DFT results

When Sb on N's site in wurtzite AlN [P63mc] (charge +3, spin 3/2, about C3v symmetry, nucleus: N with 4 Al at 1.87 to 1.93 Å, 2.93 Å from the atom with the most spin, mean of 3 alike) is calculated with DFT-HSE06 (remark: the ground state is unsure), the a_iso(¹⁴N) is 6.45 MHz, the ¹⁴N dipolar HFCC A_dip (A∥ = A_iso + 2A_dip) is 2.40 MHz, the CQ(¹⁴N) is -0.49 MHz, the asymmetry parameter η is 0.75, the N↑ − N↓ in the atom's Voronoi cell is 0.138 electrons and the s-orbital spin population in the atom's PAW sphere is 0.008 electrons.
When the C_N-C_N complex in h-boron nitride [P6_3/mmc, hexagonal] (at the measured lattice, charge -1, spin 1/2, about C2v symmetry, nucleus: N with 3 B at 1.43 to 1.46 Å, 2.54 Å from the atom with the most spin, mean of 2 alike) is calculated with r2SCAN on HSE06 geometries (remark: in a test radical the isotropic part was over 25% off the all-electron value), the a_iso(¹⁴N) is 0.99 MHz and the ¹⁴N dipolar HFCC A_dip (A∥ = A_iso + 2A_dip) is 0.93 MHz.
We ran PBEsol on HSE06 geometries on the F_N-Al_Ga complex in hexagonal gallium nitride (charge +1, spin 1/2, about Cs symmetry, nucleus: N with 4 Ga at 1.91 to 1.97 Å, 3.75 Å from the atom with the most spin, mean of 2 alike) (remark: this charge is never the stable one) and found that its a_iso(¹⁴N) is 11.4 MHz, its ¹⁴N dipolar HFCC A_dip (A∥ = A_iso + 2A_dip) is 1.09 MHz, its CQ(¹⁴N) is 0.47 MHz and its N↑ − N↓ in the atom's Voronoi cell is 0.027 electrons.
When Pd on Si's site in beta-Si3N4 [P63/m] (charge -2, spin 1, about Cs symmetry, nucleus: N with 2 Si at 1.62 to 1.64 Å and 1 Pd at 2.03 Å, 2.03 Å from the atom with the most spin, mean of 2 alike) is calculated with PBEsol on HSE06 geometries, the a_iso(¹⁴N) is 3.50 MHz, the ¹⁴N dipolar HFCC A_dip (A∥ = A_iso + 2A_dip) is 1.63 MHz, the CQ(¹⁴N) is -1.25 MHz and the N↑ − N↓ in the atom's Voronoi cell is 0.118 electrons.